DFT results

HSE06 predicts that Mg_Mn in Al9 Mn3 Si1 (#194) (1 in every 6 substituted) (remark: doubtful: the moment doesn't fit the electron count, so bands are partly filled on this k-mesh) has a calculated HOMO-LUMO gap of 0.000 eV, a net spin magnetic moment per cell of 9.5 μ_B and a maximum atom-resolved spin moment of 2.900 μ_B.
PBEsol predicts that Sb_Se (site 2 of 5) in ordered Cd0.2Hg0.8S0.5Se0.5 (#8) (with 20% antimony) has a calculated HOMO-LUMO gap of 0.000 eV.